First-principles data

Within HSE06 hybrid DFT, Co$_4$PtMn [Cmmm] is found to have a density of states within about 0.2 eV of the Fermi energy of 0.261 states/eV per atom, a spin polarisation near the Fermi level of -35.71 % and a highest spin magnetic moment among all atomic sites of 4.126 μ_B.